DFT results

MgZnO2 in Cm, Cm order with 44% unlike pairs by DFT-PBEsol -> total energy minus that of the Cm configuration in which 56% of pairs are unlike 1.304 meV per atom